Computed values

Crystal, Case, Theory, Remark, Shortest O–Hf bond [Å], Maximum bond distance r_max(O–Hf) [Å], d(O–Mo_ads) [Å]
hydroxylated monoclinic HfO2(001) surface (7.6 bridging OH/nm²), "surface O atom (bonded to 2 Hf, and to Mo of the adsorbate; 0.9 Å below the adsorbate-free surface's top heavy atom) beside the adsorbed product of the step O-H* + MoO2Cl2 → O-MoO2Cl* + HCl, surface coverage 0.95 nm⁻²", r2SCAN+rVV10, the product may have lower forms, 2.03, 2.15, 2.12